crystal  system  method  mean distance from O to 2 W neighbours (for the defect's O) [Å]  net spin moment [μB]
2H-WSe2  O atom occupying a Se lattice site complexed with a Nb atom occupying a W lattice site, 2H, expt. lattice constants, q = -1, Cs defect symmetry  r2SCAN meta-GGA  2.056  0